AlRh5(101) surface (space group No. 123) (10.6 Å slab) was studied in r2SCAN+SOC, where its density of states within about 0.2 eV of the Fermi level equals 1.176 states/eV per atom.
A (111) film of TaH2 (about 10 Å thick, with N for the outermost H) was studied in vdW-DF3-opt2, where its density of states within about 0.2 eV of the Fermi level equals 0.443 states/eV per atom.
Within PBEsol+U, an Au substitutional on Ti (Au_Ti) in macedonite (lead titanate) (1/8 substitution) is found to have a net spin moment of the cell of 0.904 μB and a largest spin moment on one atom of 0.425 μB.
V3TiO8 (space group No. 71) was studied in WC (remark: doubtful: it includes the strain energy of another functional's geometry), where its formation energy equals -2.8 eV/atom.
Within DFT (LDA), GaScMg(10-10) surface (space group No. 189) (18.1 Å slab) (remark: doubtful: it includes the strain energy of another functional's geometry) is found to have a surface energy of 1.5 J/m2.
CrMo2VN4(11-20) surface (space group No. 187) (4.1 Å slab) was studied in r2SCAN+rVV10, where its work function equals 4.1 eV.
A S substitutional on O (S_O) in FeRuBa2O6 (space group No. 225) (1/24 substitution) was studied in DFT-r2SCAN (remark: not the ground state), where its density of states within about 0.4 eV of the Fermi level equals 0.177 states/eV per atom, its spin polarisation near the Fermi level equals 37.63 % and its largest spin moment on one atom equals 3.918 μB.
Within r2SCAN+SOC, the (010) surface of IrRh (space group Pmmn) (11.4 Å film) is found to have a work function of 5.4 eV.
AgCo4Hf (space group No. 216) was studied in DFT-PBEsol, where its density of states within about 0.4 eV of the Fermi level equals 1.224 states/eV per atom, its spin polarisation near the Fermi level equals -58.89 % and its largest spin moment on one atom equals 1.267 μB.
A neutral Ta-on-Pd antisite in Ta2PdSe6 (space group C2/m) (45-atom cell) was studied in DFT-HSE06, where its density of states within about 0.4 eV of the Fermi level equals 0.160 states/eV per atom.
Within optB88-vdW, a neutral vacancy on the P sublattice (V_P) (8-fold site) in Rh4CaP3 (space group No. 123) (supercell of 32 atoms) is found to have a density of states within about 0.4 eV of the Fermi level of 0.341 states/eV per atom.
N substituting for C (site 7 of 8) in TaSi7C8 (space group R3m) (12.5% N) was studied in BLYP, where its density of states within about 0.4 eV of the Fermi level equals 0.112 states/eV per atom.